{"compound": "PtBiSbO6", "space_group": "No. 163", "method": "r²SCAN", "hydrostatic pressure coefficient of the energy gap [meV/GPa]": -2.5, "calculated band gap volume deformation potential [eV]": 0.37, "bulk modulus −V(∂P/∂V) [GPa]": 147}
{"compound": "SrZnOS", "space_group": "Pnma", "method": "r²SCAN", "hydrostatic pressure coefficient of the energy gap [meV/GPa]": 56.8, "calculated band gap volume deformation potential [eV]": -3.72, "calculated V(∂Eg^dir/∂V) [eV]": -3.72, "bulk modulus −V(∂P/∂V) [GPa]": 65.5}